intermetallic Pt2Ni2AgRu3 [Pmm2, orthorhombic]; DFT-PBEsol (remark: doubtful: it relaxed to a cell whose proportions differ from the given one's by over 8%); density of states N(E) averaged over approximately E_F ± 0.4 eV 1.226 states/eV per atom; E − E(I4mm ordering) -69.73 meV per atom
intermetallic NiCuAl4 [C2/m, monoclinic]; DFT-PBEsol; calculated VBM–CBM gap 0.00 eV
cesium sodium palladium silicide (CsNaPdSi2) [P-6m2, hexagonal]; HSE12; V/N 37.3 Å³ per atom
intermetallic Ni6Al5Pb [Cmmm, orthorhombic]; hybrid DFT (HSE06); density of states N(E) averaged over approximately E_F ± 0.4 eV 0.275 states/eV per atom
lanthanum platinum boride (LaPt3B) [P4mm, tetragonal]; PET-OMat-S (machine-learned potential); V/N 17.0 Å³ per atom
intermetallic Ta2Hf5 [C2/m, monoclinic]; DFT (r2SCAN); mean first-shell distance at the Hf site 3.170 Å
Cu3AsS3Se [Cm], -2.25% biaxial strain in the (010) plane, other dimensions held; hybrid DFT (HSE06) (remark: doubtful); calculated minimum direct band gap 0.832 eV
uranium ruthenium boride (URuB4) [Cmmm, orthorhombic]; r2SCAN+rVV10; V/N 10.0 Å³ per atom
intermetallic Y2Ag [P-62m, hexagonal], at 2 GPa; DFT (r2SCAN); density of states N(E) averaged over approximately E_F ± 0.2 eV 0.635 states/eV per atom
ordered CdS0.5Se0.25Te0.25 [P3m1, trigonal], -3% uniaxial strain along [0001], other dimensions held; Stillinger-Weber (force field); energy difference ΔE with respect to the unstrained lattice 8.197 meV per atom; axial stress under uniaxial loading (tensile positive) -3.215 GPa
Ta5Sb [P-62m]; HISS+SOC (remark: doubtful: it includes the strain energy of another functional's geometry); ΔE relative to P2/m 274.0 meV per atom
intermetallic Ni7Ag [Fmm2, orthorhombic]; DFT-PBEsol; density of states N(E) averaged over approximately E_F ± 0.2 eV 1.781 states/eV per atom; near-E_F spin polarization -80.51 %; maximum local spin moment 0.604 μB
ordered Mg1.5Cd0.5SnSe3 [P4mm, tetragonal]; rev-vdW-DF2; enthalpy of formation -0.56 eV atom⁻¹
hafnium rhodium phosphide (HfRhP) [Pnma, orthorhombic]; PET-OMat-S (machine-learned potential); bulk modulus B 206 GPa
tin magnesium fluoride (SnMg2F6) [P-62m, hexagonal], -0.5% uniaxial strain along [0001]; GLLB-SC; calculated VBM–CBM gap 6.49 eV
hafnium nickel aluminum arsenide (Hf2Ni2AlAs) [I-42d, tetragonal], +1% uniaxial strain along [001]; DFT (r2SCAN) (remark: doubtful); direction-averaged hole mass m_h (harmonic mean) 0.640 mₑ